Computed values

[HSE06 on r²SCAN geometries] a-Ga-Zn-O (cation ratio Ga:Zn = 1:5), Zn atom (neighbours O at 1.89, 1.96 and 2.09 Å; H at 1.69 Å; nearest metal Zn at 2.71 Å; 1.69 Å from the defect) at an O vacancy holding one H (charge 0; as H on metal; the missing O was bonded to 1 Ga and 2 Zn; nearest metals Ga at 1.8 Å, Zn at 1.9 Å, Zn at 1.9 Å, Zn at 3.2 Å and Zn at 3.3 Å) (remark: a learned potential made the glass; it may ionize in a larger cell; this form is never the stable one in HSE06): net s spin on the atom (in its PAW sphere) = 0.002 electrons, net p spin on the atom (in its PAW sphere) = 0.007 electrons, net d spin on the atom (in its PAW sphere) = 0.008 electrons
[DD-PBE0 on HSE06 geometries] monoclinic HfO2, W_Hf-S_O complex, charge +1, spin 1/2, on the O site with 4 Hf at a mean 2.20 Å, about C1 symmetry, nucleus: Hf with 7 O at 2.03 to 2.24 Å, 3.23 Å from the atom with the most spin (remark: hardly checked against measurements for such a metal; the isotropic part lacks core polarization): isotropic ¹⁷⁷Hf hyperfine coupling a = 10.0 MHz, axial ¹⁷⁷Hf hyperfine coupling b (A∥ = a + 2b) = 0.51 MHz